[PBEsol on HSE06 geometries] beta-Si3N4, Al_Si–Hf_Si pair, charge 0, spin 1/2, about Cs symmetry, nucleus: Si with 4 N at 1.69 to 1.77 Å, 3.39 Å from the atom with the most spin, mean of 2 alike (remark: the isotropic part lacks core polarization): ²⁹Si a_iso = 4.46 MHz, ²⁹Si anisotropic hyperfine parameter b (with A∥ = a + 2b) = -0.38 MHz